Simulation summary

According to r²SCAN, Pb$_8$Si$_7$C [#160] (lattice parameters set to Sn$_8$Si$_7$C values) has a density of states within about 0.4 eV of the Fermi level of 0.173 states/eV per atom.

According to rVV10, ReSnTeS$_2$Se [#8] has a density of states within about 0.4 eV of the Fermi level of 0.406 states/eV per atom.

According to r²SCAN, Ba$_3$CaGe$_2$O$_9$ [#164] has a density of states within about 0.4 eV of the Fermi level of 0.717 states/eV per atom.

At the mBEEF level, Ta$_8$Co$_2$AlGa [#89] ((001) plane strained biaxially by -2%) shows a density of states within about 0.4 eV of the Fermi level of 0.769 states/eV per atom.

At the r²SCAN level, Sr$_3$Zn$_6$Al$_3$PbGe$_2$ [#42] shows a density of states within about 0.4 eV of the Fermi level of 0.256 states/eV per atom.

According to vdW-DF2, monoclinic CrLaO4 [C2/c, monoclinic] has a density of states within about 0.4 eV of the Fermi level of 0.374 states/eV per atom, a spin polarisation near the Fermi level of 95.91 % and a largest spin moment on one atom of 0.878 μB.

According to PBEsol, L12 Cu$_3$Al has a density of states within about 0.4 eV of the Fermi level of 0.304 states/eV per atom.

At the PBEsol level, TiFe$_6$Ge$_4$Si$_2$ [#191] ([1-100] axis strained uniaxially by +1.5%) (remark: doubtful) shows a density of states within about 0.4 eV of the Fermi level of 0.952 states/eV per atom, a largest spin moment on one atom of 1.421 μB, an energy relative to the unstrained cell of 2.390 meV/atom and a uniaxial stress, positive in tension of 3.849 GPa.

According to PBEsol, La$_2$IrIn$_8$ [#123] ([110] axis strained uniaxially by +2%) has a density of states within about 0.4 eV of the Fermi level of 0.410 states/eV per atom, an energy relative to the unstrained cell of 2.686 meV/atom and a uniaxial stress, positive in tension of 1.689 GPa.

According to LDA, SrNiIn [Pnma] has a density of states within about 0.4 eV of the Fermi level of 0.665 states/eV per atom.

According to HSE06, Rh8IrRuV2 [C2/m, monoclinic] (+1.2% shear strain between [100] and [010]) has a density of states within about 0.4 eV of the Fermi level of 0.613 states/eV per atom.

At the r2SCAN+D3(BJ) level, Hf$_4$Ni$_4$BiSb$_3$ [#38] shows a density of states within about 0.4 eV of the Fermi level of 0.559 states/eV per atom and an energy relative to the Fmm2 order of 2.764 meV/atom.